1. V3Cr (space group P4/mmm, no. 123): SevenNet-l3i5 (machine-learned potential) average volume per atom 13 Å³/atom
2. GaAl2As2Sb (space group Imm2, no. 44), under biaxial strain of +3.6% in the (010) plane: PBEsol+D3(BJ) average volume per atom 26 Å³/atom